DFT results

Task: estimate the r²SCAN + SOC result for CsRbSiOSeS [C2/m, #12].
Answer: VB spin splitting 0.00 meV, valence-band linear Rashba/Dresselhaus spin-splitting coefficient 0.00 eV Å, energy separation of the spin-split conduction bands 0.00 meV and spin-splitting parameter α of the conduction band 0.00 eV Å

Q: What does r²SCAN + SOC give for Ba2TiS4 [P2_1/m, #11]?
A: The VB spin splitting is 0.00 meV, the valence-band linear Rashba/Dresselhaus spin-splitting coefficient is 0.00 eV Å, the energy separation of the spin-split conduction bands is 0.00 meV and the spin-splitting parameter α of the conduction band is 0.00 eV Å.

Task: estimate the r²SCAN + SOC result for Ba6O5Se [C2/m].
Answer: VB spin splitting 0.00 meV, valence-band linear Rashba/Dresselhaus spin-splitting coefficient 0.00 eV Å, energy separation of the spin-split conduction bands 0.00 meV and spin-splitting parameter α of the conduction band 0.00 eV Å

Task: estimate the r²SCAN + SOC result for spinel cadmium indium selenide.
Answer: VB spin splitting 0.00 meV, valence-band linear Rashba/Dresselhaus spin-splitting coefficient 0.00 eV Å, energy separation of the spin-split conduction bands 0.00 meV and spin-splitting parameter α of the conduction band 0.00 eV Å

Q: What does r²SCAN + SOC give for C15H16N2O3S [P-1, #2]?
A: The VB spin splitting is 0.00 meV, the valence-band linear Rashba/Dresselhaus spin-splitting coefficient is 0.00 eV Å, the energy separation of the spin-split conduction bands is 0.00 meV and the spin-splitting parameter α of the conduction band is 0.00 eV Å.

Task: estimate the r²SCAN + SOC result for titanium niobium oxide [P1, #1].
Answer: VB spin splitting 0.00 meV and energy separation of the spin-split conduction bands 0.00 meV

Task: estimate the r²SCAN + SOC result for C19H15ClN4O [Cc, #9].
Answer: VB spin splitting 0.00 meV and energy separation of the spin-split conduction bands 0.00 meV

Task: estimate the r²SCAN + SOC result for Ag2AuPS4 [Fmm2, #42].
Answer: VB spin splitting 0.00 meV, valence-band linear Rashba/Dresselhaus spin-splitting coefficient 0.14 eV Å, energy separation of the spin-split conduction bands 10 meV and spin-splitting parameter α of the conduction band 0.57 eV Å